Calculations on a free-standing (112) slab of tetragonal (P42/nmc) ZrO₂ with 8 cation layers (indices in the a, b, c = 3.6, 3.6, 5.2 Å setting, adsorbate-free) with r2SCAN+rVV10 (remark: not checked against measurements; it may have no barrier to the lower form; only metastable) yield an effective coordination number in cation layer 2 (counted from the surface, mean of both faces) of 6.0.

With DFT (PBEsol), we obtain for the band of the Si-O stretch of OH bonded to Si (mixed with the bend of OH bonded to Si; motion of the slab's own bonds; 5 modes per cell) at the reacting site before the step Zn-O-H* + HfCl4 → Zn-O-HfCl3* + HCl (earlier: ZnMe2 binds at O-H and loses Me as CH4, then H2O replaces the grafted group's Me with OH, releasing CH4) on α-cristobalite SiO2(101) with 4.9 single silanols per nm² (1.6 nm² cell) (remark: not checked against measurements) an infrared intensity (per cell, field normal to the surface) of 280 km/mol.

Calculations on gaseous ZnH(OH) (name: hydrido(hydroxo)zinc) with binary-encounter-Bethe (BEB) theory on G0W0 levels//ωB97X-D3(BJ) (remark: not checked against measurements) yield an electron energy at the peak of the ionization cross section of 100 eV.

Calculations on an O atom (neighbours Ga at 1.85 Å (which has 4 O), Ga at 1.88 Å (4 O), Ga at 1.98 Å (4 O); 5.57 Å from the defect) at an O vacancy (charge +1; the missing O was bonded to 3 Ga; nearest metals Ga at 1.9 Å, Ga at 2.2 Å, Ga at 3.1 Å, Ga at 3.1 Å and Ga at 3.2 Å) in Ga₂O₃ in the amorphous state with LAK on r2SCAN geometries (remark: not checked against measurements; a learned potential made the glass; this form is never the stable one in HSE06) yield an isotropic ¹⁷O hyperfine coupling of -151 MHz, a principal ¹⁷O hyperfine value (smallest in size) of -137 MHz, a principal ¹⁷O hyperfine value (middle in size) of -137 MHz and a principal ¹⁷O hyperfine value (largest in size) of -178 MHz.